Crystal, Symmetry, System, Functional, Remark, Highest Γ-point phonon frequency [cm-1]
NbCo4Al, F-43m, +1.5% uniaxial strain along [001], DFT (r2SCAN), without LO-TO splitting, 396
tungsten aluminum carbide W2AlC, No. 194, -, DFT-PBEsol, without LO-TO splitting, 703